First-principles data

AlMe3 adsorbed on amorphous SiO2 with 2.1 OSiMe3 and 2.1 OH per nm², associative (non-dissociative) adsorption at 0.69 nm⁻² by r2SCAN+rVV10 (remark: distant slab atoms move, so it may depend on the cell's size; one small patch, and a learned potential made the glass; the surface is metastable, as it has a lower form) -> closest bonding distance of adsorbate Al to surface O 2.01 Å, largest change in aluminum-carbon bond length on adsorption 0.031 Å
InGaZnO4 (amorphous, low density, 5.53 g/cm³), O atom (neighbours Ga at 1.87 Å (which has 4 O), Zn at 2.02 Å (4 O), Zn at 2.05 Å (4 O), Ga at 2.13 Å (4 O); 2.53 Å from the defect) at an O vacancy holding two H (charge 0; as two H on metals; the missing O was bonded to 2 In, 1 Ga and 1 Zn; nearest metals Ga at 1.7 Å, Zn at 2.1 Å, In at 2.5 Å, In at 2.8 Å and Ga at 2.9 Å) by r2SCAN ΔSCF (remark: not checked against measurements; a learned potential made the glass) -> O 1s core-level binding energy shift relative to the O average in the defect-free film 0.12 eV